DFT results

Crystal & Space group & System & Method & Remark & Result \\
\hline
Ac2HfN2O2 & I4/mmm & - & DFT-r2SCAN & - & median energy of optical transitions 7.009 eV \\
AgVO$_3$ & R$\bar{3}$ & - & DFT-PBEsol & - & median energy of optical transitions 3.147 eV \\
ZnCN$_2$ & R$\bar{3}$m & - & DFT-r2SCAN & - & median energy of optical transitions 7.348 eV \\
Ca$_2$AlTaO$_6$ & Fm$\bar{3}$m & same cell size and shape as Sr$_2$AlTaO$_6$ & mBJ & - & median energy of optical transitions 9.676 eV \\
CdSc2SnO6 & R3 & -0.5% uniaxial strain along [0001] & DFT-r2SCAN & - & median energy of optical transitions 8.319 eV; E(ε) − E(0) 0.218 meV atom⁻¹; tension-positive uniaxial stress -0.869 GPa \\
HgWF$_6$ & R$\bar{3}$ & - & DFT-PBEsol & - & median energy of optical transitions 6.051 eV \\
tetragonal perovskite SrSnO$_3$ & - & uniaxially strained by -3.6% along [110] & DFT-r2SCAN & - & median energy of optical transitions 9.716 eV; E(ε) − E(0) 14.02 meV atom⁻¹; tension-positive uniaxial stress -9.325 GPa \\
NaLiRaSnSe$_4$ & I$\bar{4}$ & ε$_{biax}$ = -1.6% in the (001) plane & DFT-PBEsol & - & median energy of optical transitions 5.013 eV; E(ε) − E(0) 3.151 meV atom⁻¹; mean in-plane stress σ$_∥$ (positive = tensile) -1.099 GPa \\
Cs$_3$SF & Pm$\bar{3}$m & same cell size and shape as Rb$_3$SF & evGW@r²SCAN & doubtful: the result may have an error that comes from the set-up or the analysis & median energy of optical transitions 10.63 eV \\
Kr & Fm$\bar{3}$m & - & rVV10 & - & median energy of optical transitions 12.00 eV \\
GeSiO3 & Pm-3m & - & DFT-PBEsol & - & median energy of optical transitions 5.815 eV \\
K$_2$Hf$_2$O$_5$ & C2/m & - & SCAN+rVV10 & - & median energy of optical transitions 9.664 eV \\
Cu$_2$CdGeS$_4$ & Pmn2$_1$ & 12 GPa & Hartree-Fock & - & median energy of optical transitions 14.56 eV \\
MgMoO$_4$ & P4/nbm & - & DFT-r2SCAN & - & median energy of optical transitions 6.942 eV \\
YInCl$_6$ & C2/m & - & rev-vdW-DF2 & - & median energy of optical transitions 8.194 eV; relative energy E$_{rel}$ (reference: C2 ordering) -4.254 meV atom⁻¹ \\
β-SnS & - & uniaxially strained by -1.6% along [010] & SCAN & - & median energy of optical transitions 2.731 eV \\
BaCrO4 & Pnma & - & r²SCANh & - & median energy of optical transitions 7.426 eV \\
YLuN2 & P-3m1 & at 8 GPa & MS1 & - & median energy of optical transitions 3.394 eV \\
Rb$_3$CoH$_6$ & Fm$\bar{3}$m & - & optB86b-vdW & - & median energy of optical transitions 6.121 eV \\
ordered Hf$_{0.5}$Zr$_{0.5}$SiC$_2$ & P3m1 & ε$_{biax}$ = +3% in the (0001) plane & DFT-r2SCAN & - & median energy of optical transitions 4.612 eV; E(ε) − E(0) 22.79 meV atom⁻¹; mean in-plane stress σ$_∥$ (positive = tensile) 8.839 GPa \\
MgPb3S2SeTe & I4mm & - & DFT-PBEsol & - & median energy of optical transitions 2.704 eV \\
SrPbMgH$_6$ & P3m1 & strained +1.2% in shear between [0001] and [1$\bar{1}$00] & HSE06+BSE & - & median energy of optical transitions 4.115 eV \\
Li$_2$Ge$_2$Te$_3$ & C2/m & - & DFT-r2SCAN & - & median energy of optical transitions 2.195 eV \\
Rb4NaLiB2P4 & Cm & on the lattice of K4NaLiB2P4 & DFT-r2SCAN & - & median energy of optical transitions 4.819 eV \\
Ca3PSb & Pmmn & on the lattice of Sr3PSb & DFT-r2SCAN & - & median energy of optical transitions 3.324 eV \\
La$_2$CdO$_4$ & Cmce & - & DFT-r2SCAN & - & median energy of optical transitions 8.152 eV \\
CuAlS$_2$ & Pmn2$_1$ & - & DFT-r2SCAN & - & median energy of optical transitions 6.136 eV; relative energy E$_{rel}$ (reference: I$\bar{4}$2d ordering) 102.5 meV atom⁻¹ \\
InAl$_2$As$_3$ & Cm & Imm2 ordering & HLE16 & - & median energy of optical transitions 4.588 eV \\
ordered MgS$_{0.25}$Se$_{0.5}$Te$_{0.25}$ & Ama2 & - & evGW@r²SCAN & - & median energy of optical transitions 8.001 eV \\
Ag2HgGeS2Te2 & Aem2 & - & DFT-PBEsol & - & median energy of optical transitions 2.467 eV \\
Ag2GaBiGeO6 & C2 & - & LAK & - & median energy of optical transitions 6.658 eV \\
MgZnC & F$\bar{4}$3m & - & DFT (LDA) & - & median energy of optical transitions 4.368 eV \\